Computed values

Hf2Nb3Te4 (Cm), +2.4% shear strain between [001] and [010]
functional: r²SCAN
mean nearest-neighbour distance: 2.847 angstrom
smallest first-neighbour distance of niobium: 2.833 angstrom
distance from Nb to its farthest first-shell neighbor: 3.068 angstrom

WAl8 (I4/mmm), +2% biaxial strain in the (001) plane, other dimensions held
functional: r²SCAN
mean nearest-neighbour distance: 2.748 angstrom
smallest first-neighbour distance of tungsten: 2.740 angstrom
distance from W to its farthest first-shell neighbor: 2.879 angstrom

CuAgSc2S3Te (No. 8), same cell size and shape as CuAgAl2S3Te
functional: HSE06
mean nearest-neighbour distance: 2.365 angstrom
average distance from the Sc site to its 3 nearest neighbors: 2.402 angstrom

α-sodium monouranate, applied [100]–[010] shear of +1.5%
functional: r²SCAN
mean nearest-neighbour distance: 2.117 angstrom
smallest first-neighbour distance of uranium: 1.915 angstrom
distance from U to its farthest first-shell neighbor: 1.921 angstrom